DFT results

With rev-vdW-DF2, we obtain for CH4 adsorbed on Al-terminated Ni2Al3(10-11) a d_C–H of the adsorbed species of 1.10 angstrom.